First-principles data

Calculations on an adsorbed layer of chlorine atoms on the N termination of epsilon-TaN(10-11) (1.12 nm² cell) with rev-vdW-DF2 yield a WF at 0.9 per nm² of 4.46 eV, a layer-averaged Bader charge of the adsorbates at a surface density of 0.9 nm⁻² of -0.63 e, a WF at 3.6 per nm² of 4.82 eV, a layer-averaged Bader charge of the adsorbates at a surface density of 3.6 nm⁻² of -0.62 e, a WF at 5.4 per nm² of 5.55 eV and a layer-averaged Bader charge of the adsorbates at a surface density of 5.4 nm⁻² of -0.57 e. With rev-vdW-DF2, we obtain for an adlayer of atomic Si on Mo(321) (1.11 nm² cell) a WF at 6.3 per nm² of 4.84 eV, a layer-averaged Bader charge of the adsorbates at a surface density of 6.3 nm⁻² of -0.30 e, a WF at 8.1 per nm² of 4.91 eV, a layer-averaged Bader charge of the adsorbates at a surface density of 8.1 nm⁻² of -0.26 e, a WF at 10.8 per nm² of 5.03 eV and a layer-averaged Bader charge of the adsorbates at a surface density of 10.8 nm⁻² of -0.21 e. With rev-vdW-DF2, we obtain for layer of H adatoms on the Si-terminated (111) surface of C54-phase TiSi2 (1.36 nm² cell) (remark: the surface itself rearranges) a WF at 13.2 per nm² of 4.65 eV, a layer-averaged Bader charge of the adsorbates at a surface density of 13.2 nm⁻² of -0.64 e, a WF at 13.9 per nm² of 4.65 eV, a layer-averaged Bader charge of the adsorbates at a surface density of 13.9 nm⁻² of -0.63 e, a WF at 17.6 per nm² of 4.68 eV and a layer-averaged Bader charge of the adsorbates at a surface density of 17.6 nm⁻² of -0.61 e. With DFT-PBEsol, we obtain for a free-standing 0.93 nm diameter [110] nanowire of CoAl (Pm-3m) (24 atoms per repeat, as Al12Co12) (remark: this method missed its lab check on elements' work functions) a work function of 4.31 eV. With r²SCAN+rVV10, we obtain for V on Mo(110) in pseudomorphic registry (2 monolayers) a work function Φ of 3.76 eV, a minimum interatomic distance between the first monolayer and substrate Mo of 2.64 Å, a q_Bader per atom (first layer) of 0.32 e, a top-layer spin magnetic moment per atom (Hirshfeld, absolute value) of 1.86 Bohr magnetons and a first moment of the top layer's d-projected DOS relative to EF of 0.67 eV. With r²SCAN+rVV10, we obtain for S adsorbed on clean Ni(111), coverage 4.8 nm⁻² (0.62 nm² cell) (remark: this method missed its lab check on level shifts) a work function Φ of 5.47 eV and a work-function difference, modified minus unmodified surface of 0.53 eV. With DFT-PBEsol, we obtain for a free-standing 1.95 nm diameter [110] nanowire of Pt (Fm-3m) (55 atoms per repeat) (remark: this method missed its lab check on elements' work functions) a work function of 5.69 eV. With RPBE on rescaled PBEsol geometries, we obtain for a free-standing 0.46 nm diameter [2-1-10] nanowire of Co (P63/mmc) (4 atoms per repeat) (remark: this method missed its lab check on elements' work functions) a work function of 4.07 eV. With rev-vdW-DF2, we obtain for an overlayer of N atoms on the mixed Ni/Si termination of NiSi(010) (axes chosen so that b < a < c) (1.16 nm² cell) (remark: the surface itself rearranges; lies above a mixture of thinner and denser layers in rev-vdW-DF2) a WF at 14.7 per nm² of 5.52 eV and a layer-averaged Bader charge of the adsorbates at a surface density of 14.7 nm⁻² of -1.84 e. With rev-vdW-DF2, we obtain for CH3CH(CH3)O adsorbed on N/Ti-terminated TiN(100) (1.07 nm² cell) (remark: a forced packing, past saturation) a WF at 7.5 per nm² of 3.16 eV and a layer-averaged Bader charge of the adsorbates at a surface density of 7.5 nm⁻² of -0.53 e. Calculations on a C5H5 adsorbate layer on the tungsten (110) surface (1.78 nm² cell) with rev-vdW-DF2 (remark: a forced packing, past saturation) yield a WF at 4.5 per nm² of 3.84 eV and a layer-averaged Bader charge of the adsorbates at a surface density of 4.5 nm⁻² of -1.00 e. Calculations on Co on Ru(0001) in pseudomorphic registry (3 monolayers) with r²SCAN+rVV10 yield a work function Φ of 4.43 eV, a minimum interatomic distance between the first monolayer and substrate Ru of 2.56 Å, a q_Bader per atom (first layer) of 0.08 e, a top-layer spin magnetic moment per atom (Hirshfeld, absolute value) of 2.00 Bohr magnetons and a first moment of the top layer's d-projected DOS relative to EF of -1.83 eV. Calculations on an isolated 4.91 nm thick (111) slab of cubic cobalt disilicide (Fm-3m) (48 atomic layers, both faces Si-terminated and cut 0.77 Å above the next Co layer) with RPBE on rescaled r²SCAN geometries (remark: this method missed its lab check on elements' work functions) yield a work function of 4.99 eV. With rev-vdW-DF2, we obtain for surface-bound CH3C on the (10-15) facet of ruthenium (1.35 nm² cell) (remark: a forced packing, past saturation) a WF at 12.6 per nm² of 2.88 eV and a layer-averaged Bader charge of the adsorbates at a surface density of 12.6 nm⁻² of -0.40 e. Calculations on surface-bound AlF on the (211) facet of rhodium (1.07 nm² cell) with rev-vdW-DF2 yield a WF at 0.9 per nm² of 5.64 eV, a layer-averaged Bader charge of the adsorbates at a surface density of 0.9 nm⁻² of 1.13 e, a WF at 5.6 per nm² of 5.31 eV, a layer-averaged Bader charge of the adsorbates at a surface density of 5.6 nm⁻² of 1.18 e, a WF at 11.2 per nm² of 4.99 eV and a layer-averaged Bader charge of the adsorbates at a surface density of 11.2 nm⁻² of 1.14 e. With rev-vdW-DF2, we obtain for the CN adlayer on the Si-terminated ZrSi2(021) surface (c < a < b) (0.92 nm² cell) (remark: lies above a mixture of thinner and denser layers in rev-vdW-DF2) a WF at 4.4 per nm² of 5.49 eV, a layer-averaged Bader charge of the adsorbates at a surface density of 4.4 nm⁻² of -1.29 e, a WF at 6.6 per nm² of 5.69 eV and a layer-averaged Bader charge of the adsorbates at a surface density of 6.6 nm⁻² of -1.16 e. Calculations on silicon adlayer on silicon-terminated NbSi2(10-12) (1.53 nm² cell) with rev-vdW-DF2 yield a WF at 0.7 per nm² of 5.04 eV, a layer-averaged Bader charge of the adsorbates at a surface density of 0.7 nm⁻² of 0.04 e, a WF at 7.8 per nm² of 4.78 eV, a layer-averaged Bader charge of the adsorbates at a surface density of 7.8 nm⁻² of -0.09 e, a WF at 9.8 per nm² of 4.77 eV and a layer-averaged Bader charge of the adsorbates at a surface density of 9.8 nm⁻² of -0.04 e. Calculations on NH2 adsorbed on Al/Rh-terminated RhAl(110) (1.01 nm² cell) with rev-vdW-DF2 (remark: the surface itself rearranges) yield a WF at 11.9 per nm² of 3.03 eV, a layer-averaged Bader charge of the adsorbates at a surface density of 11.9 nm⁻² of -0.68 e, a WF at 13.8 per nm² of 3.34 eV and a layer-averaged Bader charge of the adsorbates at a surface density of 13.8 nm⁻² of -0.66 e. Calculations on an inhibitor layer of p-toluidine (bound by toluidine → C7H8N* + ½ H2) on bare Cu(111) (1.48 nm² cell, 0.7 molecules per nm²) with r²SCAN+rVV10 yield a work function Φ of 4.18 eV. Calculations on Au on Ir(110) in pseudomorphic registry (3 monolayers) with r²SCAN+rVV10 yield a work function Φ of 5.15 eV, a minimum interatomic distance between the first monolayer and substrate Ir of 2.83 Å, a q_Bader per atom (first layer) of -0.06 e, a top-layer spin magnetic moment per atom (Hirshfeld, absolute value) of 0.00 Bohr magnetons and a first moment of the top layer's d-projected DOS relative to EF of -3.47 eV. With PBEsol on rescaled r²SCAN geometries, we obtain for an isolated 0.43 nm thick (112) slab of tetragonal tantalum phosphide (I41md) (4 atomic layers, unlike faces with the top one Ta-terminated) (remark: this method missed its lab check on elements' work functions) a work function Φ averaged over both faces of 4.57 eV. With RPBE//r²SCAN+rVV10, we obtain for I adsorbed on clean Al(111), coverage 1.2 nm⁻² (0.83 nm² cell) (remark: r2SCAN+rVV10 missed its lab check on level shifts) a work function Φ of 4.26 eV and a work-function difference, modified minus unmodified surface of 0.24 eV. With RPBE on rescaled r²SCAN geometries, we obtain for an isolated [111] nanowire with a diameter of 0.44 nm, made of cubic AlIr (Pm-3m) (6 atoms per repeat, as Al3Ir3) (remark: this method missed its lab check on elements' work functions) a work function of 4.63 eV. Calculations on an adlayer of OH on Si-terminated TiSi(210) (axes b < c < a) (0.97 nm² cell) with rev-vdW-DF2 (remark: the surface itself rearranges) yield a WF at 16.4 per nm² of 2.95 eV and a layer-averaged Bader charge of the adsorbates at a surface density of 16.4 nm⁻² of -0.79 e. Calculations on initially clean NiAl(110) after adsorption of 13.0 N atoms per nm² (0.92 nm² cell) with r²SCAN+rVV10 (remark: a rebuilt layer, which a real surface needn't reach; this method missed its lab check on level shifts) yield a work function Φ of 4.37 eV and a work-function difference, modified minus unmodified surface of -0.51 eV. With RPBE on rescaled r²SCAN geometries, we obtain for an isolated 1.15 nm thick (100) slab of cubic zirconium nitride (Fm-3m) (5 atomic layers) (remark: this method missed its lab check on elements' work functions) a work function of 2.17 eV. With PBEsol on rescaled r²SCAN geometries, we obtain for an isolated 1.17 nm thick (001) slab of tetragonal molybdenum disilicide (I4/mmm) (9 atomic layers, both faces Si-terminated and cut 1.29 Å above the next Mo layer) (remark: this method missed its lab check on elements' work functions) a work function of 4.46 eV. Calculations on an isolated 0.94 nm thick (110) slab of cubic tantalum (Im-3m) (4 atomic layers) with DFT-r2SCAN (remark: this method missed its lab check on elements' work functions) yield a work function of 4.90 eV. With RPBE//r²SCAN+rVV10, we obtain for Ir(111), with a quarter layer of O in fcc hollows (2×2), after adsorbing 7.9 Cl per nm² (1.02 nm² cell) (remark: r2SCAN+rVV10 missed its lab check on level shifts) a work function Φ of 5.76 eV and a work-function difference, modified minus unmodified surface of 0.33 eV. With PBEsol on rescaled r²SCAN geometries, we obtain for an isolated 1.05 nm thick (110) slab of cubic ruthenium aluminide (Pm-3m) (5 atomic layers, with 7.9 N atoms/nm² adsorbed in an ordered layer on the top face) (remark: this method missed its lab check on elements' work functions) a work function Φ averaged over both faces of 5.24 eV. Calculations on an isolated 3.03 nm thick (110) slab of cubic scandium trialuminide (Pm-3m) (21 atomic layers, both faces Al-terminated) with DFT-r2SCAN (remark: this method missed its lab check on elements' work functions) yield a work function of 4.08 eV. With PBEsol on rescaled r²SCAN geometries, we obtain for an isolated [110] nanowire with a diameter of 1.2 nm, made of cubic AlPt (P213) (54 atoms per repeat, as Al27Pt27) (remark: this method missed its lab check on elements' work functions) a work function of 4.67 eV.